First-principles data

## interstitial B at the coincidence interface of NiAl(110) with Ta-terminated WC-type TaN(0001), most stable site, one solute atom per 1.51 nm², matched at 13:20 surface cells, rotated by 16.1°, TaN strained by 1.5% and -0.6%
r²SCAN results
remark: an idealized interface, with no sites tried inside the TaN
shortest B-Ni distance from the solute: 1.92 Å
shortest B-Al distance from the solute: 2.19 Å
shortest B-Ta distance from the solute: 2.24 Å
Bader charge of the B solute: -1.74 e
Voronoi volume of the B solute: 9.3 Å³

## interstitial B at the Σ7 (321)[-111] symmetric tilt grain boundary in CsCl-type NiAl, lowest-energy site, one solute atom per 0.92 nm²
r²SCAN results
shortest B-Ni distance from the solute: 1.98 Å
shortest B-Al distance from the solute: 2.21 Å
Bader charge of the B solute: -1.59 e
Voronoi volume of the B solute: 9.1 Å³